DFT results

| crystal | symmetry | functional | remark | density of states within about 0.2 eV of the Fermi energy [states/eV per atom] | Fermi velocity averaged over the Fermi surface [10⁵ m/s] | DOS spin polarization near EF [%] | max. atomic spin moment ms [μ_B] |
|---|---|---|---|---|---|---|---|
| Mn2FeAs | F-43m | BEEF-vdW | doubtful | 0.746 | 1.693 | 97.72 | 2.659 |